Calculated properties

tantalum niobium nitride (TaNb3N4) [#5]; AM05; alloy formation enthalpy from the I41md parent compounds NbN and TaN -2.775 meV atom⁻¹